Computed values

Compound	Space group	System	Theory	Remark	ε(0)
monoclinic Zn₃BeS₂Se₂	Pm, No. 6	-	PBEsol	-	9
triclinic La₃KCs₂Te₅Se	P1, No. 1	-	PBEsol	-	13
rhombohedral PbIn₂MgCl₆	R3, No. 146	-	PBEsol	-	20
monoclinic VCuO₃	Cm, No. 8	-	r²SCAN	doubtful	9
MgHfF6	Fm-3m	-	r²SCAN	-	5
Cd2ZrO4	Pbam	-	r2SCAN+D3(BJ)-ATM	-	25
tetragonal ordered ZnSe₀.₂₅Te₀.₇₅	I4̄2m, No. 121	-	PBEsol	doubtful	11
Na2InAlSe4	I-4	-	PBEsol	-	9
tetragonal ordered KNaSe₀.₅Te₀.₅	P4mm, No. 99	-	PBEsol	-	9
KNa2ZnH5	Immm	-	r²SCAN	-	14
monoclinic Cs₂SiS₃	C2/m, No. 12	-	r2SCAN+D4	-	7
Cu2Al2SeSTe2	C2	-	PBEsol	doubtful	11
rhombohedral KHCl₂	R3̄m, No. 166	on the lattice of TlHCl2	r²SCAN	-	15
tetragonal AgSrSeCl	P4/nmm, No. 129	-	r²SCAN	-	19
trigonal Cd₅ZnTe₆	P31m, No. 157	-	PBEsol	doubtful	11
LiLa2CuO2S2	P-4m2	-1.6% biaxial strain in the (100) plane	r2SCAN+D4	-	17